Simulation summary

Formula; Space group; Case; measured; Method; Remark; Result
Cu2ZnSiTe3S; P1; -; -; DFT-r2SCAN; -; electronic permittivity by r2SCAN 9.91
quaternary Heusler TiFeCoAl (100) surface; -; spin polarisation off; -; r2SCAN+rVV10; may be polar; surface energy 3.71 J/m2
orthorhombic Sr3Al2Ge2; Immm; -; -; DFT-r2SCAN; -; volume 28.3 Å³/atom
trigonal ScVCl6; P-31c; -; -; DFT-r2SCAN; -; bulk modulus 12 GPa
CsSbS2; P21/c; -; -; DFT-r2SCAN; -; computed Kane energy of the transition across the least direct gap 0.28 eV
tetragonal Ta8Tc; I4/mmm; -; -; r2SCAN+rVV10, from the optical spectrum; -; plasma energy of the free electrons 6.23 eV
orthorhombic Ag2Se (210) surface; Pnma; -; -; r2SCAN+rVV10; -; surface energy 0.62 J/m2
tetragonal ScHfZr4Ge4; P4/m; -; -; DFT-r2SCAN; -; "shear modulus 85 GPa; Young's modulus 208 GPa"
hexagonal GeSb4Te7; -; -; formation enthalpy -135.32 kJ/mol (layered tetradymite-like, 298 K, silver-saturated, extrapolated from 455-505 K, EMF of galvanic cells); r2SCAN+D4; -; formation energy -0.11 eV/atom
rhombohedral ordered Hg0.8Zn0.2S; R3m; -; -; DFT-r2SCAN; -; "shear modulus 16 GPa; Young's modulus 45 GPa"
triclinic Li2Ti12O25; P1; -; -; DFT-HSE06; -; computed band gap 4.61 eV
Ni14GaSn; P4/mmm; -; -; DFT-r2SCAN; -; "density 9.34 g/cm³; energy above competing phases 42 meV/atom; cohesive energy 4.51 eV/atom; states at Fermi level 1.07 per eV per atom"
cubic Ba3WO6; Fm-3m; gap: HSE06, wavelength: 450, height: 90; -; r2SCAN with the gap of HSE06, with independent particles; -; highest principal refractive index at 450 nm 2.13
orthorhombic ScPdGa; Pnma; -; -; DFT-r2SCAN; -; volume 17.3 Å³/atom
orthorhombic TaVO5; P212121; -; -; r2SCAN+rVV10; -; formation energy -2.83 eV/atom
tetragonal Ni2B; I4/mcm; -; -; DFT-r2SCAN; -; "root-mean-square Fermi velocity 3.85 10⁵ m/s; plasma frequency along a 4.69 eV; plasma frequency along b 4.69 eV; plasma frequency along c 5.79 eV"